HfZrO4 (Pc), W on Hf's site next to Y on Zr's site, polar orthorhombic phase, Hf and Zr in alternate (001) planes, charge -1, spin 1, about C1 symmetry, nucleus: Y with 8 O at 2.18 to 3.06 Å, part of the defect, 3.74 Å from the atom with the most spin by DD-PBE0 on HSE06 geometries (remark: hardly checked against measurements for such a metal; the isotropic part lacks core polarization) => isotropic ⁸⁹Y hyperfine coupling a -0.24 MHz, axial ⁸⁹Y hyperfine coupling b (A∥ = a + 2b) -0.10 MHz